Calculations on Ti4AlC2Bi (P-6m2) with DFT (r2SCAN) yield a wavelength of the dip in reflectivity of 480 nm and a reflectance R(λ_dip) of 40 %.
Calculations on NiZr3Y3Te2 (P-62m) with DFT (r2SCAN) yield a wavelength of the dip in reflectivity of 520 nm and a reflectance R(λ_dip) of 39 %.
With r²SCAN+rVV10, we obtain for Ta3BaSe6 (P6_3/mcm) a wavelength of the dip in reflectivity of 490 nm and a reflectance R(λ_dip) of 30 %.
With DFT (r2SCAN), we obtain for FeMo2V3 (P4/mmm) a wavelength of the dip in reflectivity of 410 nm and a reflectance R(λ_dip) of 54 %.
With DFT (r2SCAN), we obtain for BaAgGa2 (R-3m) a wavelength of the dip in reflectivity of 420 nm and a reflectance R(λ_dip) of 40 %.
Calculations on GaRhZrMg (F-43m) with DFT (r2SCAN) yield a wavelength of the dip in reflectivity of 400 nm and a reflectance R(λ_dip) of 42 %.
Calculations on Nb3V2Mo3 (Immm) with DFT (r2SCAN) yield a wavelength of the dip in reflectivity of 400 nm and a reflectance R(λ_dip) of 53 %.
Calculations on CuPd6Ba2P (R-3m) with DFT (r2SCAN) yield a wavelength of the dip in reflectivity of 610 nm and a reflectance R(λ_dip) of 45 %.
With DFT (r2SCAN), we obtain for EuPt2Si2 (I4/mmm) a wavelength of the dip in reflectivity of 390 nm and a reflectance R(λ_dip) of 31 %.
With DFT (r2SCAN), we obtain for Sn2Al3PdMg3 (P-62m) a wavelength of the dip in reflectivity of 540 nm and a reflectance R(λ_dip) of 61 %.
With DFT (r2SCAN), we obtain for YCu2 (P6/mmm) a wavelength of the dip in reflectivity of 480 nm and a reflectance R(λ_dip) of 40 %.
With DFT (r2SCAN), we obtain for Heusler InAu2La (Fm-3m) a wavelength of the dip in reflectivity of 450 nm and a reflectance R(λ_dip) of 31 %.
Calculations on Co5CuS8 (F-43m) with DFT (r2SCAN) yield a wavelength of the dip in reflectivity of 400 nm and a reflectance R(λ_dip) of 36 %.
With DFT (r2SCAN), we obtain for Pd2YbSi2 (I4/mmm) a wavelength of the dip in reflectivity of 390 nm and a reflectance R(λ_dip) of 31 %.
With DFT (r2SCAN), we obtain for RhSc2 (Fd-3m) a wavelength of the dip in reflectivity of 410 nm and a reflectance R(λ_dip) of 49 %.
Calculations on ZnRhRuHf (Pmmm) with DFT (r2SCAN) yield a wavelength of the dip in reflectivity of 720 nm and a reflectance R(λ_dip) of 40 %.
With DFT (r2SCAN), we obtain for Y6IrSe3S2 (C2/m) a wavelength of the dip in reflectivity of 500 nm and a reflectance R(λ_dip) of 21 %.
Calculations on InTi2Zr2 (I4/mmm) with DFT (r2SCAN) yield a wavelength of the dip in reflectivity of 400 nm and a reflectance R(λ_dip) of 50 %.
With DFT (r2SCAN), we obtain for ScRh4ZnGa2 (P4/mmm) a wavelength of the dip in reflectivity of 620 nm and a reflectance R(λ_dip) of 48 %.
Calculations on Sc2RuPt (Fm-3m) with DFT (r2SCAN) yield a wavelength of the dip in reflectivity of 420 nm and a reflectance R(λ_dip) of 35 %.
Calculations on PtScSi2 (Pnma) with DFT (r2SCAN) yield a wavelength of the dip in reflectivity of 460 nm and a reflectance R(λ_dip) of 42 %.
Calculations on VTaB (Pnma) with DFT (r2SCAN) yield a wavelength of the dip in reflectivity of 410 nm and a reflectance R(λ_dip) of 46 %.
With DFT (r2SCAN), we obtain for Sc5Si2Bi2 (Cmce) a wavelength of the dip in reflectivity of 410 nm and a reflectance R(λ_dip) of 41 %.
With DFT (r2SCAN), we obtain for Zn4MgSr5 (P4/mmm) a wavelength of the dip in reflectivity of 650 nm and a reflectance R(λ_dip) of 58 %.